Calculated properties

[r2SCAN+rVV10] rhombohedral aluminum arsenite (R-3): overall nucleus-to-nucleus thickness of the 2D sheet = 3.74 Å, monolayer strain on release from the crystal = 0.0 %, bulk interlayer spacing = 6.32 Å, nearest atom-pair distance across the interlayer gap = 3.75 Å
[r²SCAN] tetragonal ErCu4Al8 (I4/mmm), (101) surface, top layer a half-occupied layer of Al, then Al and Cu2Al2: work function = 4.31 eV
[DD-RSH-CAM] orthorhombic CdSiAsP (I212121), Nb_Si defect: donor level (+1/0) above E_v = 0.61 eV, donor level (+1/0) below E_c = 1.23 eV, acceptor level (0/-1) above E_v = 1.42 eV, acceptor level (0/-1) below E_c = 0.42 eV
[r²SCAN] hexagonal Ti5Si3B (P63/mcm), (0001) surface, top layer a half-occupied layer of Ti2B, then Ti3Si3: γ_surf = 2.28 J/m^2
[r2SCAN+rVV10] orthorhombic DySBr (Pmmn), (001) surface, top layer Br, then Dy (remark: 4f levels left out): calculated surface band gap = 3.14 eV
[r²SCAN] rhombohedral Ba2NdSbO6 (R-3), self-trapped hole (STH): self-trapping energy = 0.48 eV, level position above the VBM = 1.73 eV, lattice distortion energy = 1.25 eV
[r2SCAN with HSE06 band edges] orthorhombic CuBSe2 (Pna21), As_Se defect, site 4a at 0.11 0.14 0.61, in the growth that favours it most: defect formation enthalpy with the Fermi energy at midgap = 0.29 eV
[HSE06] rhombohedral YZnPO (R-3m), Va_Y defect: acceptor level (0/-1) above E_v = 0.02 eV, acceptor level (0/-1) below E_c = 2.02 eV, double acceptor level (-1/-2) above E_v = 0.09 eV, double acceptor level (-1/-2) below E_c = 1.95 eV, triple acceptor level (-2/-3) above E_v = 0.21 eV, triple acceptor level (-2/-3) below E_c = 1.83 eV